rhombohedral K2InBiCl6 (R3), Ba_K (site 2 of 2), substitution level 1/8 | r²SCAN+D3(BJ) | substitutional energy: -0.50 eV
(1 1 0)-oriented tetragonal Sc4Zr5 surface (I4/mmm), 6.7 Å thick film | HISS (remark: doubtful: it includes the strain energy of another functional's geometry) | γ_surf: 1.26 J/m2
rock-salt SnTe (Fm-3m), S substituting for Te, 1 in 16 | SCAN+rVV10 (remark: doubtful: it includes the strain energy of another functional's geometry) | substitutional energy: -0.28 eV
monoclinic Sc2Al3SiGe (Cm) | r²SCAN+SOC (remark: doubtful: it includes the strain energy of another functional's geometry) | E_mix (ref. Sc2Al3Ge2 and Sc2Al3Si2, both C2/m): 2.943 meV per atom